Calculated properties

Ba2MgTeO6 (Fm-3m) was studied in PET-OMat, on slabs that it relaxed and DFT didn't, where its mean surface energy γ of the equilibrium morphology, with slab geometries optimised by an ML potential alone equals 0.99 J/m^2, its fraction of the equilibrium crystal shape covered by its dominant {hkl} family, from slabs relaxed only with a machine-learning potential equals 48 %, its flatness of the equilibrium crystal shape from slabs relaxed only with a machine-learned interatomic potential equals 1, its Wulff shape elongation (slabs relaxed with an MLIP only) equals 1 and its Wulff shape sphericity from slabs relaxed only with a machine-learned potential equals 0.97.